{"formula": "Cu2ZnSiS4", "sg": "Pc", "case": "+2% uniaxial strain along [100]", "xc": "r²SCAN", "longest Zn–neighbour distance in the first coordination sphere [Å]": 2.362, "average transverse strain [%]": -0.477}